Simulation summary

hexagonal Al3PdMg3Ge2 (space group P-62m, No. 189) | r²SCAN | ΔHf -0.4 eV/atom
monoclinic Pt7Ti (space group C2/m, No. 12), substitutional Ta on the Ti site, 1 of 4 replaced | optB88-vdW | electronic DOS in a window of about ±0.4 eV centered on the Fermi energy 0.837 states/eV per atom
monoclinic BaHBr2 (space group P2/m, No. 10), neutral H monovacancy, 32-atom simulation cell | TPSS | total spin magnetic moment of the cell 1 μ_B | highest spin moment of any atom 0.349 μ_B
monoclinic AlGa2P3(1 0 0) surface (space group C2, No. 5), 11.6 Å thick film | LDA (remark: doubtful: it includes the strain energy of another functional's geometry) | surface energy γ 1.1 J m-2